Calculated properties

rhombohedral Bi3ScO6 (R-3), (10-10)-oriented surface; DFT (r2SCAN); E_surf 0.41 J/m²
orthorhombic LuTi2N (Cmmm); DFT (r2SCAN); modulus of rigidity 76 GPa; Young's modulus E 188 GPa
tetragonal Nb5Te4 (I4/m); DFT (r2SCAN); modulus of rigidity 42 GPa; Young's modulus E 107 GPa
monoclinic K2MoF5 (C2/c); r2SCAN+U; average volume per atom 17.6 Å^3/atom